Formula  Case  Method  Remark  Binding energy E_b of the gallium 2p3/2 level with respect to the vacuum level of the surface without adsorbates (calibrated to one measured line) [eV]
bare GaAs (110) substrate  surface Ga atom (bonded to 2 As, and to F of the adsorbate; 0.3 Å below the adsorbate-free surface's top heavy atom) beside reacted NF3 (split into FN (on As and Ga) and 2 × F (on Ga)), coverage 0.74 per nm²  r2SCAN ΔSCF on r2SCAN+rVV10 geometries  its lab check passed, but had no case like this; its calibration, in a metal, may not carry over; other products may be lower  1122.20